Formula; Symmetry; Case; Functional; Remark; Result; measured
ordered Mg0.75Zn0.25O; Pm-3m; Ag on the Zn site (Ag_Zn), substitution level 1/4; PBE; -; "lattice constant a 4.304 Å; mean distance from the doped site to its 6 nearest neighbours 2.273 Å; change in volume per atom 2.212 %"; -
θ-TaN; P-6m2; (11-20) surface, 8.8 Å film; revPBE; doubtful: it includes the strain energy of another functional's geometry; surface energy 2.94 J/m2; -
α-trilithium antimonide; -; -; PBEsol; -; "lattice constant a 4.643 Å; lattice constant c 8.258 Å"; a = 4.71, c = 8.326 Å (α, Na3As type, high-temperature phase, above 923 K)
(110) cubic mercury(II) telluride surface; F-43m; 4.7 Å slab; HSE06; -; electron affinity 3.61 eV; HgTe (F-43m): electron affinity = 5.5 eV
TiZr2N3; P-3m1; -; PBE; -; formation energy -1.72 eV/atom; -
In2PN; P-4m2; -; r2SCAN; -; "shear modulus (Hill average) 39.06 GPa; Young's modulus (Hill average) 102.9 GPa; energy of mixing from InP and InN in the F-43m structure 158.2 meV/atom; Poisson's ratio (Hill average) 0.318; longitudinal speed of sound in a polycrystal 5.091 km/s; transverse speed of sound in a polycrystal 2.633 km/s"; -
ordered PtSe1.5Te0.5; P3m1; -; PBE+D3(BJ); -; density of states within about 0.2 eV of the Fermi level 0.305 states/eV per atom; -
(110) gamma-copper monoiodide surface; F-43m; 4.2 Å slab; HSE06+D3(BJ); -; calculated band gap 3.28 eV; bulk CuI (γ, F-43m): band gap = 3.1 eV (direct)